First-principles data

Ti5Sn2N3 (space group R-3m), dilute H solute; r2SCAN meta-GGA; solution energy of H on the N site -0.69 eV; heat of solution of hydrogen on the nitrogen sublattice at the solubility limit -0.11 eV; H_N defect relaxation volume ΔV_rel 0.3 Å3
AlHf2N MAX phase (space group #194), dilute solid solution of hydrogen; r2SCAN meta-GGA; solution energy of H on the N site 0.54 eV; heat of solution of hydrogen on the nitrogen sublattice at the solubility limit 1.28 eV; H_N defect relaxation volume ΔV_rel 1.4 Å3
TaHfN2 (space group #57), dilute solid solution of hydrogen; r2SCAN meta-GGA; solution energy of H on the N site 0.77 eV; heat of solution of hydrogen on the nitrogen sublattice at the solubility limit 0.93 eV; H_N defect relaxation volume ΔV_rel 0.1 Å3
WC-type niobium nitride (space group #187), dilute solid solution of hydrogen; DFT (PBEsol); solution energy of H on the N site 2.44 eV; heat of solution of hydrogen on the nitrogen sublattice at the solubility limit 2.68 eV; H_N defect relaxation volume ΔV_rel 0.5 Å3